First-principles data

At the PET-OMat-S (machine-learned potential) level, intermetallic Fe4Co3Ni (space group I4/mmm, #139) shows a lowest zone-center optical phonon frequency (negative if imaginary) of 117.7 cm-1.